Q: What does Boltzmann transport at a constant relaxation time (r2SCAN's bands fitted to HSE06's, with spin-orbit coupling) give for orpiment (arsenic trisulfide) (temperature: 600, bands: hse06, doping: 21)?
A: The Seebeck coefficient with 10²¹ electrons per cm³ at 600 K from the bands alone is -123 μV/K, the conductivity mass with 10²¹ electrons per cm³ at 600 K is 2.00 mₑ, the complexity factor with 10²¹ electrons per cm³ at 600 K is 1.3, the peak power factor with electrons at 600 K for 10 fs is 23.7 μW/(cm K²), the peak power factor with electrons at 600 K for 10 fs along the best axis is 25.5 μW/(cm K²) and the ratio of the best axis's peak power factor with electrons at 600 K to the worst axis's at that doping is 1.2.